{"formula": "hexagonal NbWSe₄", "sg": "P6̄m2", "case": "vanadium on the tungsten site, site fraction 1/4", "xc": "PET-OMAD-S (machine-learned potential)", "remark": "doubtful: it includes the strain energy of another functional's geometry", "substitutional energy [eV]": -0.56}
{"formula": "TaNbB2", "sg": "Amm2", "xc": "SevenNet-l3i5 (machine-learned potential)", "wavenumber of the lowest-lying optical phonon at the Brillouin zone centre (negative if imaginary) [cm^-1]": 168.3}
{"formula": "monoclinic In₄GaAlAs₆", "sg": "Cm", "xc": "HSEsol", "calculated electronic band gap [eV]": 0.44}
{"formula": "monoclinic Si₃Ge", "sg": "C2", "xc": "Tersoff (force field)", "alloy formation energy referenced to the P43212 phases of germanium and silicon [meV/atom]": 21.92}
{"formula": "(1 1 0) tetragonal NbW₄ surface", "sg": "I4/mmm", "case": "film 9.0 angstroms in thickness", "xc": "GGA-PBEsol", "specific surface energy [J/m2]": 3.36}
{"formula": "Mg5Au", "sg": "R32", "case": "(10-10) surface, 9.3 Å film", "xc": "GGA-PBE", "specific surface energy [J/m2]": 0.65}
{"formula": "TaNbC2", "sg": "R-3m", "case": "(010) surface, 7.9 Å film", "xc": "GGA-PBE", "WF [eV]": 3.97}
{"formula": "trigonal TiZr₃SSe₇", "sg": "P3m1", "case": "point defect Sb_Se (site 5 of 7), site fraction 1/21", "xc": "PBE+D3(BJ)", "mean density of states in a window of roughly ±0.4 eV centred on EF [states/eV per atom]": 0.329}
{"formula": "zinc-blende SiGe", "xc": "MS2", "atomic volume [Å^3/atom]": 21.4}
{"formula": "rhombohedral GaInO₃", "sg": "R3c", "xc": "GGA-PBEsol", "enthalpy of formation [eV per atom]": -1.78}
{"formula": "VReS4", "sg": "P-6m2", "xc": "PBE+D3(BJ)", "mean density of states in a window of roughly ±0.4 eV centred on EF [states/eV per atom]": 0.734}
{"formula": "RuB2", "sg": "Pmmn", "case": "(100) surface, 7.1 Å film", "xc": "GGA-PBEsol", "specific surface energy [J/m2]": 2.94}
{"formula": "trigonal Pt₃SSe₅", "sg": "P3m1", "case": "neutral point defect Pt_S, 36-atom simulation cell, with respect to the elemental phases", "xc": "MACE-MPA-0 (machine-learned potential)", "remark": "doubtful: it includes the strain energy of another functional's geometry", "energy of formation [eV]": 0.65}
{"formula": "trigonal vanadium disilicide", "sg": "P3₁12", "case": "point defect As_Si, site fraction 1/18", "xc": "r²SCAN", "substitutional energy [eV]": 0.64}
{"formula": "triclinic triarsenic acid", "sg": "P1̄", "case": "neutral point defect V_O (site 2 of 5), periodic cell with 36 atoms", "xc": "r2SCAN+D3(BJ)", "average outward displacement of the defect's nearest neighbors [angstrom]": -0.951, "largest displacement of a host atom [angstrom]": 0.969}
{"formula": "Sc2O2S", "sg": "P63/mmc", "case": "neutral Sc vacancy, 30-atom cell", "xc": "GGA-PBE", "remark": "doubtful", "total spin magnetic moment of the cell [Bohr magnetons]": 0.930}
{"formula": "tetragonal RuCuAl₄", "sg": "I422", "xc": "DFT-LDA", "atomic volume [Å^3/atom]": 14.7}
{"formula": "monoclinic CsRbTl₂Bi₄O₈", "sg": "C2", "xc": "MACE-MPA-0 (machine-learned potential)", "vt (polycrystal) [km/s]": 0.951, "elastic Debye temperature θD [K]": 107.1}
{"formula": "Al2CTe", "sg": "R3m", "case": "(11-20) surface, 7.3 Å film", "xc": "HSE06@PBE", "conduction band minimum below the vacuum level [eV]": 3.57}
{"formula": "Hf5VC2N4", "sg": "Cm", "case": "Ta substituting for Hf (site 3 of 5), 1 in 15", "xc": "GGA-PBEsol", "remark": "doubtful", "substitutional energy [eV]": 1.60}
{"formula": "orthorhombic Al₄PAs₃", "sg": "Pmm2", "case": "neutral point defect V_P, periodic cell with 32 atoms", "xc": "HSE", "calculated largest eigenvalue gap in the neighborhood of the Fermi level [eV]": 0.892, "calculated energy gap between occupied and unoccupied states [eV]": 0.223, "total spin magnetic moment of the cell [Bohr magnetons]": 0.999, "max. atomic spin moment ms [Bohr magnetons]": 0.090}
{"formula": "tetragonal HfZrC₂", "sg": "P4/mmm", "xc": "LDA (VWN)", "mean density of states in a window of roughly ±0.2 eV centred on EF [states/eV per atom]": 0.145}
{"formula": "trigonal In₂PSb", "sg": "P3m1", "case": "neutral point defect V_In (next to 1 P and 3 Sb), periodic cell with 36 atoms", "xc": "GGA-PBEsol", "remark": "doubtful", "mean density of states in a window of roughly ±0.4 eV centred on EF [states/eV per atom]": 0.198}
{"formula": "Ge4STe3", "sg": "Cm", "case": "neutral H interstitial, 32-atom cell", "xc": "r²SCAN", "largest displacement of a host atom [angstrom]": 0.980}
{"formula": "(1 0 0) monoclinic Li₃Mg₂ surface", "sg": "C2/m", "case": "film 21.6 angstroms in thickness", "xc": "PBE+D3(BJ)", "calculated electronic band gap [eV]": 0.00}
{"formula": "orthorhombic NaSbSeTe", "sg": "Pmn2₁", "case": "two-dimensional (2D) nanosheet, 2 monolayers", "xc": "PBE+D3(BJ)", "valence band maximum below the vacuum level [eV]": 4.66}
{"formula": "hexagonal BaPbV₂Se₆", "sg": "P6̄m2", "xc": "GGA-PBE", "enthalpy of formation [eV per atom]": -0.81}
{"formula": "(0 1 0) orthorhombic Al₂GaP₂As surface", "sg": "Imm2", "case": "film 17.6 angstroms in thickness", "xc": "PBEsol+D3(BJ)", "conduction band minimum below the vacuum level [eV]": 4.46}
{"formula": "CuAu-I ordered InGaAs2", "sg": "P-4m2", "case": "Pb substituting for Ga, 1 in 8", "xc": "AM05", "remark": "doubtful: it includes the strain energy of another functional's geometry", "substitutional energy [eV]": 1.33}
{"formula": "delafossite silver indium oxide", "case": "point defect Ge_In, site fraction 1/7", "xc": "PET-OMAD-S (machine-learned potential)", "substitutional energy [eV]": -0.08}
{"formula": "Hf2SnS6", "sg": "C2/m", "case": "sheet, 2 layers", "xc": "HSE06@PBE", "calculated direct gap Eg,dir [eV]": 2.454}
{"formula": "monoclinic Ti₃W₃C₅", "sg": "Cm", "case": "vanadium on the titanium site (site 1 of 2), site fraction 1/9", "xc": "r²SCAN", "remark": "doubtful: it includes the strain energy of another functional's geometry", "substitutional energy [eV]": 1.25}